Computed values

Compound & Symmetry & System & Method & Result \\
\hline
trigonal YTiSbO$_6$ & P312, No. 149 & - & r2SCAN & magnetic moment 0.0 Bohr magnetons per atom \\
Na3CrF6 & R-3 & - & HSE06 & calculated energy band gap 6.0 eV \\
monoclinic nickel trifluoride & C2/c, No. 15 & - & r2SCAN+U & highest magnetic moment on any atom 1.00 μB; saturation magnetic polarisation J$_s$ 0.27 T; absolute value of the spin polarization at E$_F$ 100 % \\
hexagonal Bi$_4$ZnSi$_3$O$_{13}$ & P6$_3$, No. 173 & - & r2SCAN & magnetic moment 0.0 Bohr magnetons per atom \\
rhombohedral ordered Mg$_{0.8}$Zn$_{0.2}$Se & R3m, No. 160 & - & r2SCAN+rVV10 & formation energy per atom -1.3 eV atom⁻¹ \\
tetragonal Mn$_2$RhO$_6$ & P4$_2$/mnm, No. 136 & gap: own, wavelength: 365, period: 100, width: 30, height: 150 & r2SCAN+U, with independent particles & n (film, λ = 365 nm) 2.85; Im(ñ) of the film at 365 nm 1.35 \\
cubic NbNOF$_6$(110) slab & I2$_1$3, No. 199 & - & r2SCAN+rVV10 & ionization potential 10.1 eV \\
monoclinic Pr$_2$BC$_2$(001) slab & C2/m, No. 12 & - & r2SCAN & surface energy 1.2 J m⁻² \\
tetragonal Pd$_2$PbBi$_4$ & I4/mmm, No. 139 & - & optB86b-vdW & atomic volume 26 Å^3/atom \\
Cu2In2TeS3 & C2 & - & HSE06 & calculated energy band gap 1.2 eV \\
La4MgW8O27 & P-3c1 & - & r2SCANh & atomic volume 13 Å^3/atom \\
LiY2O3 & Immm & - & r2SCAN & atomic volume 12 Å^3/atom \\
orthorhombic LuVO$_3$ & Pnma, No. 62 & - & r2SCAN+U & frequency of the lowest-lying optic mode at the zone centre 83 1/cm \\
orthorhombic Y$_2$Ti$_3$O$_9$ & Pnma, No. 62 & - & r2SCAN, of the electrons alone, at long wavelengths & refractive index 2.348; birefringence Δn 0.105 \\
Zn2GeP2Te & I-4m2 & (001) surface & r2SCAN+rVV10 & surface energy 0.9 J m⁻² \\
Li2Ti5N6 & R-3m & (0001) surface & PBEsol & surface energy 0.2 J m⁻² \\